Computed values

compound  system  functional  remark  result
bare α-Al2O3(0001)  ordered monolayer of the phosphonic acid C6H6F9O3P (R-PO(OH)2 → RPO3H* + H*, R = 1H,1H,2H,2H-perfluorohexyl, H* on a surface anion), 2.56 molecules per nm², 1 per cell  optB88-vdW on rev-vdW-DF2 geometries  not checked against measurements; protons moved, so the layer isn't quite the equation's product; includes a rearrangement of the surface  reaction energy per molecule (from the uncoated surface and the gas, negative if favourable) -5.08 eV
(001) face of bare monoclinic HfO2  ordered monolayer of the thiol C12H23F3S (R-SH → RS* + H*, R = 12,12,12-trifluorododecyl, H* on a surface anion), 2.53 molecules per nm², 2 per cell  rev-vdW-DF2  not checked against measurements; includes a rearrangement of the surface  reaction energy per molecule (from the uncoated surface and the gas, negative if favourable) -2.48 eV; reaction energy per area (from the uncoated surface and the gas, negative if favourable) -6.3 eV/nm²
pristine W(110)  ordered monolayer of the alkyne C12H5F17 (R-C≡CH → RCC* + ½ H2, R = 1H,1H,2H,2H-perfluorodecyl), 2.36 molecules per nm², 1 per cell  r2SCAN+rVV10 on rev-vdW-DF2 geometries  not checked against measurements  reaction energy per molecule (from the uncoated surface and the gas, negative if favourable) -4.96 eV; work function of the uncoated surface 5.02 eV
bare Cu2O(111)  ordered monolayer of the alcohol C18H38O (R-OH → RO* + H*, R = octadecyl, H* on a surface anion), 4.84 molecules per nm², 3 per cell  optB88-vdW on rev-vdW-DF2 geometries  not checked against measurements; a non-stoichiometric surface may be more stable; not every molecule is bonded to the surface; protons moved, so the layer isn't quite the equation's product; includes a rearrangement of the surface  reaction energy per molecule (from the uncoated surface and the gas, negative if favourable) -3.16 eV
bare anatase TiO2(101)  ordered monolayer of the thiol C10H5F17S (R-SH → RS* + H*, R = 1H,1H,2H,2H-perfluorodecyl, H* on a surface anion), 3.45 molecules per nm², 2 per cell  r2SCAN+rVV10 on rev-vdW-DF2 geometries  not checked against measurements; protons moved, so the layer isn't quite the equation's product  reaction energy per molecule (from the uncoated surface and the gas, negative if favourable) -1.67 eV
pristine Co(0001)  ordered monolayer of the carboxylic acid C3H6O2 (R-COOH → RCOO* + ½ H2, R = ethyl), 5.44 molecules per nm², 2 per cell  optB88-vdW on rev-vdW-DF2 geometries  not checked against measurements  reaction energy per molecule (from the uncoated surface and the gas, negative if favourable) -1.26 eV
bare Cu(100)  ordered monolayer of the thiol C2H6S (R-SH → RS* + ½ H2, R = ethyl), 5.26 molecules per nm², 2 per cell  r2SCAN+rVV10 on rev-vdW-DF2 geometries  not checked against measurements; without the metal adatoms that real thiolates bind  reaction energy per molecule (from the uncoated surface and the gas, negative if favourable) -1.81 eV
bare monoclinic ZrO2(-111)  ordered monolayer of the phosphonic acid C18H39O3P (R-PO(OH)2 → RPO3H* + H*, R = octadecyl, H* on a surface anion), 4.51 molecules per nm², 2 per cell  optB88-vdW on rev-vdW-DF2 geometries  not checked against measurements; a proton has passed between the heads, so the equation gives their average form  reaction energy per molecule (from the uncoated surface and the gas, negative if favourable) -4.68 eV
pristine Mo(110)  ordered monolayer of the carboxylic acid C9H18O2 (R-COOH → RCOO* + ½ H2, R = octyl), 4.09 molecules per nm², 2 per cell  r2SCAN+rVV10 on rev-vdW-DF2 geometries  not checked against measurements; a carboxylate has bent over, and binds through its carbon too  reaction energy per molecule (from the uncoated surface and the gas, negative if favourable) -3.06 eV
(001) face of bare monoclinic WO3  ordered monolayer of the carboxylic acid C19H38O2 (R-COOH → RCOO* + H*, R = octadecyl, H* on a surface anion), 1.84 molecules per nm², 1 per cell  r2SCAN+rVV10 on rev-vdW-DF2 geometries  not checked against measurements; protons moved, so the layer isn't quite the equation's product  reaction energy per molecule (from the uncoated surface and the gas, negative if favourable) -2.74 eV
pristine Ru(0001)  ordered monolayer of the phosphonic acid C2H7O3P (R-PO(OH)2 → RPO3H* + ½ H2, R = ethyl), 3.97 molecules per nm², 1 per cell  optB88-vdW on rev-vdW-DF2 geometries  not checked against measurements  reaction energy per molecule (from the uncoated surface and the gas, negative if favourable) -2.29 eV
pristine Ag(111)  ordered monolayer of the carboxylic acid C5H10O2 (R-COOH → RCOO* + ½ H2, R = butyl), 4.63 molecules per nm², 1 per cell  r2SCAN+rVV10 on rev-vdW-DF2 geometries  not checked against measurements  reaction energy per molecule (from the uncoated surface and the gas, negative if favourable) -0.70 eV; work function of the uncoated surface 4.53 eV
H-terminated Si(111) (one H per surface Si atom)  ordered monolayer of the alkene C12H7F17 (Si-H* + R-CH=CH2 → Si-CH2CH2R*, R = 1H,1H,2H,2H-perfluorodecyl), 2.23 molecules per nm², 2 per cell  r2SCAN+rVV10 on rev-vdW-DF2 geometries  not checked against measurements  reaction energy per molecule (from the uncoated surface and the gas, negative if favourable) -2.22 eV